Computed values

Formula	System	Theory	Remark	²⁷Al nuclear quadrupole coupling constant (NQCC) [MHz]
AlN	C$_\text{N}$–Ca$_\text{Al}$ pair, charge +1, spin 1/2, about Cs symmetry, nucleus: Al with 4 N at 1.85 to 1.91 Å, 1.91 Å from the atom with the most spin, mean of 2 alike	DD-PBE0 on HSE06 geometries	this charge is never the stable one; the sign means little, as η is near 1	6.37